Pb2OF5 (C2/m, #12) / PBE / effective mass of electrons 0.49 m_e
ordered Al0.75In0.25N (Pm-3m, #221), uniaxial ε_[110] = -3%, ε⊥ = 0 / LDA / effective mass of electrons 0.37 m_e
InGa2Al3N6 (Cm, #8), uniaxial [001] strain of +1% / r²SCAN / effective mass of electrons 0.24 m_e
Ba2PbHfO6 (P4/mmm, #123) / PBE (remark: doubtful) / effective mass of electrons 0.25 m_e
Ge2HfN4 (Pm, #6), biaxial ε∥ = +4.5%, (010) plane / PBEsol / effective mass of electrons 0.27 m_e
SI (Aea2, #41), in the SBr lattice / r2SCAN+D3(BJ) / effective mass of electrons 0.55 m_e
HfSi5N8 (Pm, #6), biaxial ε∥ = +1.2%, (001) plane / GFN1-xTB (tight binding) (remark: doubtful) / effective mass of electrons 4.81 m_e
MnZrO3 (R-3, #148) / rev-vdW-DF2+U / effective mass of electrons 2.03 m_e